{"formula": "monoclinic Nb2Re2S7Te", "sg": "Pm", "xc": "rVV10", "remark": "doubtful: two programs disagree under rVV10", "electron effective mass [m₀]": 1.58}
{"formula": "triclinic C14H12Ag2F6N4S4", "sg": "P-1", "xc": "HSE06+D3(BJ)", "remark": "doubtful: the cell isn't fully relaxed", "electron effective mass [m₀]": 2.34}
{"formula": "hexagonal KSnAs", "sg": "P63mc", "case": "-1% biaxial strain parallel to (10-10)", "xc": "DFT (LDA)", "electron effective mass [m₀]": 0.10}
{"formula": "monoclinic SbAs3Se6", "sg": "P21/m", "case": "[100] axis strained by +1.6%, remaining dimensions unchanged", "xc": "r2SCAN+D3(BJ)", "electron effective mass [m₀]": 0.24}
{"formula": "orthorhombic C2N2Te3", "sg": "Pnma", "xc": "rVV10", "electron effective mass [m₀]": 0.64}
{"formula": "Ga4TeS3", "sg": "Pm", "case": "+3.38% shear strain between [100] and [010]", "xc": "rev-vdW-DF2", "electron effective mass [m₀]": 0.18}
{"formula": "orthorhombic GaAl4AsSb4", "sg": "Imm2", "xc": "DFT-PBEsol", "electron effective mass [m₀]": 0.08}
{"formula": "trigonal InGa7Se7S", "sg": "P3m1", "case": "+2% biaxial strain parallel to (0001)", "xc": "PBEsol+D3(BJ)", "electron effective mass [m₀]": 0.10}
{"formula": "CuInSiTe4", "sg": "I-4", "xc": "DFT-PBEsol", "electron effective mass [m₀]": 0.48}
{"formula": "high-temperature La2WO6", "case": "-2.25% biaxial strain parallel to (001)", "xc": "TASK", "electron effective mass [m₀]": 1.76}
{"formula": "orthorhombic CuAgC4N6", "sg": "Amm2", "case": "+1% biaxial strain parallel to (001)", "xc": "DFT-PBEsol", "electron effective mass [m₀]": 0.38}
{"formula": "KMgBiI6", "sg": "P312", "case": "at 3 GPa", "xc": "TASK", "electron effective mass [m₀]": 0.86}
{"formula": "triclinic C27H22N2O", "sg": "P-1", "case": "under 1 GPa", "xc": "rVV10", "electron effective mass [m₀]": 2.20}
{"formula": "tetragonal Bi2Sb4O8BrCl", "sg": "I4/mmm", "xc": "rSCAN", "electron effective mass [m₀]": 0.30}
{"formula": "tetragonal BaAl2TiO6", "sg": "P4/mmm", "xc": "DFT-r2SCAN", "electron effective mass [m₀]": 1.05}
{"formula": "triclinic C3H5N9", "sg": "P-1", "case": "under 3 GPa", "xc": "r2SCAN+D3(BJ)", "electron effective mass [m₀]": 1.77}
{"formula": "Pb2MgZnS4", "sg": "Pm", "case": "on the lattice of Pb2MgZnSe4", "xc": "DFT-HSE06", "remark": "doubtful: a control may not isolate what it is meant to, or may not be quite as described", "electron effective mass [m₀]": 0.52}
{"formula": "triclinic tungsten thiotetrabromide", "sg": "P-1", "xc": "rev-vdW-DF2", "electron effective mass [m₀]": 2.72}
{"formula": "triclinic C16H11BrO", "sg": "P1", "xc": "DFT (LDA)", "remark": "doubtful", "electron effective mass [m₀]": 5.64}
{"formula": "monoclinic InSbF6", "sg": "C2/m", "case": "+3% [100] uniaxial strain", "xc": "DFT-r2SCAN", "remark": "doubtful", "electron effective mass [m₀]": 0.58}
{"formula": "monoclinic Mg6TeSe5", "sg": "C2/m", "xc": "DFT-PBEsol", "remark": "doubtful", "electron effective mass [m₀]": 0.27}
{"formula": "cubic Ti4IrRh3As4", "sg": "P-43m", "case": "in the unit cell of Hf4IrRh3As4", "xc": "DFT-PBEsol", "electron effective mass [m₀]": 0.66}
{"formula": "Cd2GeO4", "sg": "Pbam", "xc": "DFT (LDA)", "electron effective mass [m₀]": 0.14, "lab value": "Cd2GeO4 (amorphous): electron mass = 0.33 m_e"}
{"formula": "rhombohedral PbMgSSe", "sg": "R-3m", "xc": "AM05", "electron effective mass [m₀]": 0.32}
{"formula": "triclinic C2H8ClNOGe", "sg": "P-1", "xc": "rev-vdW-DF2", "electron effective mass [m₀]": 1.14}
{"formula": "monoclinic Ga2SnGeO7", "sg": "Cm", "case": "in the unit cell of In2SnGeO7", "xc": "mBJ", "electron effective mass [m₀]": 0.33}
{"formula": "triclinic Cs2H2SSe", "sg": "P-1", "case": "ordered P-1 structure with 100% unlike-atom pairs", "xc": "TASK", "remark": "doubtful", "electron effective mass [m₀]": 1.95}
{"formula": "rhombohedral zinc metasilicate", "sg": "R-3c", "xc": "DFT-r2SCAN", "electron effective mass [m₀]": 0.34}
{"formula": "monoclinic KIn2GaI4", "sg": "P2/m", "xc": "DFT-PBEsol", "remark": "doubtful", "electron effective mass [m₀]": 0.27}
{"formula": "C2H6Hg", "sg": "P21/c", "case": "on the lattice of C2H6Zn", "xc": "rVV10", "electron effective mass [m₀]": 0.92}
{"formula": "monoclinic C5H5NO3S", "sg": "P21/c", "xc": "r2SCAN+rVV10", "electron effective mass [m₀]": 2.11}
{"formula": "SiH3F2NOS", "sg": "P-1", "case": "at 0.5 GPa", "xc": "HSE06+D3", "electron effective mass [m₀]": 0.80}